First-principles data

compound; case; method; remark; transition level above valence band of bixbyite In2O3 (+2/+1) [eV]
Ti_In-H complex near the amorphous Al2O3/bixbyite In2O3(001) interface; located in bixbyite-type In2O3 at a distance of 3.7 Å from interface 1; HISS; "one site in one model; the same calculation in HSE06 missed its lab check"; 3.08